monoclinic FeAuSb₄ (P2₁/c, No. 14) by WC -> DOS near E_F (about ±0.4 eV) 0.587 states/eV per atom
trigonal Ag₂Cu₇(11-20) slab (P-31m, No. 162), film 6.8 angstroms in thickness by r2SCAN (remark: doubtful) -> DOS near E_F (about ±0.2 eV) 0.348 states/eV per atom